Compound  Symmetry  System  Functional  Near-Fermi-level density of states (DOS, window half-width ≈ 0.4 eV) [states/eV per atom]
Co₂FeW  P4/mmm  Zn_{Fe}, substituted fraction x = 1/8  HSEsol  0.281
AuCuIn4  P4/mmm  -  r2SCAN meta-GGA  0.297
W3B2  P4/mbm  neutral W vacancy (6-fold site), 30-atom cell  r2SCAN+SOC  0.392
BiSnCu₂Au₂  I4mm  Zn_{Au} (next to 1 Au, 4 Bi, 4 Cu and 1 Sn), substituted fraction x = 1/10  HSE12s  0.301